KBOC (space group No. 160) | HSE06 | calculated widest gap near the Fermi level 6.913 eV | calculated gap between filled and empty levels 6.913 eV
hexagonal trilithium antimonide (space group No. 194), V_Li^{0} (9-fold site), 24-atom simulation cell, +2.4% equibiaxial strain parallel to (0001) | PBEsol+D3(BJ) | calculated widest gap near the Fermi level 1.404 eV | calculated gap between filled and empty levels 0.000 eV [expt.: Li3Sb (hexagonal, P63/mmc): band gap = 1.0 eV (n-type photocathode)]
ordered Mg0.25Zn0.75S0.5Te0.5 (space group No. 6), Mg_Zn^{0} (site 1 of 3), 32 atoms/cell | DD-r2SCANH | calculated widest gap near the Fermi level 2.161 eV | calculated gap between filled and empty levels 2.161 eV
SnGe9Si2 (space group Cm) | HSE06 | calculated widest gap near the Fermi level 0.499 eV | calculated gap between filled and empty levels 0.499 eV
K2Ca2SbBi (space group No. 99), V_K^{0} (next to 1 Sb), 24 atoms/cell | PBEsol (remark: doubtful: the moment doesn't fit the electron count, so bands are partly filled on this k-mesh) | calculated widest gap near the Fermi level 1.212 eV | calculated gap between filled and empty levels 0.000 eV
ordered Sc0.25In0.25Al0.5N (space group No. 156), V_Al^{0} (site 3 of 4), 48 atoms/cell | PBEsol (remark: doubtful: the moment doesn't fit the electron count, so bands are partly filled on this k-mesh) | calculated widest gap near the Fermi level 0.770 eV | calculated gap between filled and empty levels 0.000 eV
Sr2TlSbO6 (space group R-3) | HSE06 | calculated widest gap near the Fermi level 2.365 eV | calculated gap between filled and empty levels 2.365 eV
Zn4Cd3O7 (space group No. 8) | B1WC | calculated widest gap near the Fermi level 1.345 eV | calculated gap between filled and empty levels 1.345 eV
Li3MoO3F3 (space group R3), neutral O vacancy, 40-atom cell | HISS | calculated widest gap near the Fermi level 3.686 eV | calculated gap between filled and empty levels 2.372 eV
Si3Ge2Sn (space group Pmm2), Sb substituting for Sn (site 1 of 2), 1 in 4 | r2SCAN+SOC | calculated widest gap near the Fermi level 0.213 eV | calculated gap between filled and empty levels 0.000 eV
PtSn4S8Se2 (space group No. 156) | HSE06+D3(BJ) | calculated widest gap near the Fermi level 0.960 eV | calculated gap between filled and empty levels 0.960 eV
ζ-diniobium pentoxide, Ge_Nb, site fraction 1/8 | r2SCAN+D3(BJ)-ATM (remark: doubtful) | calculated widest gap near the Fermi level 2.212 eV [expt.: undoped Nb2O5 (U3O8 type): band gap = 3.3 eV]